Calculated properties

Task: estimate the DFT (r2SCAN) result for NbMoHf2N4 (No. 187).
Answer: density 11.46 g/cm³, mean distance to the nearest neighbour 2.209 Å, lattice constant a 3.013 Å, lattice constant c 11.10 Å and mean distance from the Mo site to its 6 nearest neighbours 2.190 Å

Task: estimate the DFT-PBE result for ZnCdTe2 (No. 160).
Answer: density 5.466 g/cm³, mean distance to the nearest neighbour 2.728 Å, lattice constant a 4.522 Å, lattice constant c 22.29 Å and mean distance from the Te site to its 4 nearest neighbours 2.777 Å

Q: What does DFT-PBE give for In3N2As (P3m1)?
A: The density is 6.215 g/cm³, the mean distance to the nearest neighbour is 2.262 Å, the lattice constant a is 3.774 Å, the lattice constant c is 9.688 Å and the mean distance from the N site to its 4 nearest neighbours is 2.246 Å.

Task: estimate the rev-vdW-DF2 result for BiInS2 (No. 156) (external pressure of 4.5 GPa).
Answer: density 5.838 g/cm³, mean distance to the nearest neighbour 2.726 Å, shortest distance from S to its first shell of neighbours 2.726 Å, longest distance from S to its first shell of neighbours 2.726 Å and change in volume -24.98 %